First-principles data

Q: What does HSE06@PBE give for orthorhombic ordered Na$_{0.5}$Li$_{0.5}$BH$_4$ [Amm2, No. 38]?
A: The calculated direct gap E$_g$,dir is 7.902 eV.